{"formula": "tetragonal ScHfRuCo", "sg": "P4mm, #99", "xc": "MACE-MPA-0 (machine-learned potential)", "incompressibility [GPa]": 144}
{"formula": "Al5As3Se3", "sg": "Pmm2", "xc": "PET-OMat-S (machine-learned potential)", "incompressibility [GPa]": 44}
{"formula": "monoclinic Lu4Te2SeS", "sg": "P2/m, #10", "xc": "DFT (r2SCAN)", "incompressibility [GPa]": 80}
{"formula": "Zr4GaSi", "sg": "I422", "xc": "DFT-PBEsol", "incompressibility [GPa]": 124}
{"formula": "tetragonal Cs2Rb2Cd4Sb3As", "sg": "I4mm, #107", "xc": "DFT (r2SCAN)", "incompressibility [GPa]": 20}
{"formula": "half-Heusler MnPtSn", "sg": "F-43m", "xc": "DFT (r2SCAN)", "incompressibility [GPa]": 118}
{"formula": "orthorhombic TaMo3Se8", "sg": "Pmm2, #25", "xc": "GFN1-xTB (tight binding)", "incompressibility [GPa]": 49}
{"formula": "hexagonal Co4PdNi", "sg": "P-6m2, #187", "xc": "DFT-PBEsol", "incompressibility [GPa]": 230}
{"formula": "Sc3NiAl5", "sg": "P-62m", "xc": "SevenNet-l3i5 (machine-learned potential)", "incompressibility [GPa]": 87}
{"formula": "cubic Pt3Al", "xc": "EAM (force field)", "incompressibility [GPa]": 245}
{"formula": "orthorhombic NbV2W9", "sg": "Immm, #71", "xc": "DFT (r2SCAN)", "incompressibility [GPa]": 287}
{"formula": "tetragonal ScTi2PtN", "sg": "I4/mcm, #140", "xc": "PET-OMAD-S (machine-learned potential)", "incompressibility [GPa]": 176}
{"formula": "MgCd2STe2", "sg": "Immm", "xc": "DFT-PBEsol", "incompressibility [GPa]": 61}
{"formula": "CaPb2SnTe4", "sg": "P2/m", "xc": "DFT (r2SCAN)", "incompressibility [GPa]": 42}
{"formula": "InGaCrAlO6", "sg": "R3", "xc": "DFT (LDA)", "incompressibility [GPa]": 225}
{"formula": "monoclinic Ba3LaS4", "sg": "P2/c, #13", "xc": "PET-MAD-S 1.6 (machine-learned potential)", "incompressibility [GPa]": 52}
{"formula": "tetragonal Sr4MnRe3Si4", "sg": "I-42m, #121", "xc": "DFT (r2SCAN)", "remark": "not the ground state", "incompressibility [GPa]": 31}
{"formula": "Ba2Sr2O3", "sg": "Cmm2", "xc": "DFT (r2SCAN)", "incompressibility [GPa]": 39}
{"formula": "monoclinic TaPt3Ni", "sg": "C2/c, #15", "xc": "SevenNet-0 (machine-learned potential)", "incompressibility [GPa]": 220}
{"formula": "tetragonal La2Zn3AlGe4", "sg": "P-4m2, #115", "xc": "hybrid DFT (HSE06)", "incompressibility [GPa]": 74}
{"formula": "Rb2LiCdF6", "sg": "Fm-3m", "xc": "DFT-PBEsol", "incompressibility [GPa]": 44}
{"formula": "orthorhombic Cs3H2F", "sg": "Immm, #71", "xc": "PET-MAD-S 1.6 (machine-learned potential)", "incompressibility [GPa]": 12}
{"formula": "trigonal InGeTe3", "sg": "P-31m, #162", "xc": "rVV10", "incompressibility [GPa]": 27}
{"formula": "KMo3Te3", "sg": "P63/m", "xc": "PET-OMat-S (machine-learned potential)", "incompressibility [GPa]": 25}
{"formula": "tetragonal MnCu3In4", "sg": "I4/mmm, #139", "xc": "DFT-PBEsol", "incompressibility [GPa]": 93}
{"formula": "hexagonal Y3Pd2Sn3", "sg": "P-62m, #189", "xc": "DFT-PBEsol", "incompressibility [GPa]": 82}
{"formula": "orthorhombic PtPd4Ag2Au2", "sg": "Immm, #71", "xc": "EAM (force field)", "incompressibility [GPa]": 165}
{"formula": "monoclinic ordered Sn0.5Ge0.5Se2", "sg": "C2/c, #15", "xc": "rVV10", "remark": "doubtful: it relaxed to a cell whose proportions differ from the given one's by over 8%", "incompressibility [GPa]": 34}
{"formula": "AgSn4", "sg": "P4/nbm", "xc": "DFT-PBEsol", "incompressibility [GPa]": 57}
{"formula": "tetragonal CsRbMgI4", "sg": "I4mm, #107", "xc": "vdW-DF2", "incompressibility [GPa]": 14}
{"formula": "monoclinic Co4P4Te3Se", "sg": "Pc, #7", "xc": "SevenNet-0 (machine-learned potential)", "incompressibility [GPa]": 103}
{"formula": "monoclinic Cd6Te5Se", "sg": "Cm, #8", "xc": "Stillinger-Weber (force field)", "incompressibility [GPa]": 44}